DFT results

| formula | space group | theory | λ_dip (reflectance) [nm] | reflectance at the dip [%] |
|---|---|---|---|---|
| RuRh | P-6m2 | r²SCAN | 440 | 71 |